First-principles data

hexagonal TiSe (titanium monoselenide) (P63/mmc, hexagonal), (10-10) facet, 8.7 Å film | DFT-LDA | N(E) within ~0.2 eV of E_F: 1.213 states/eV per atom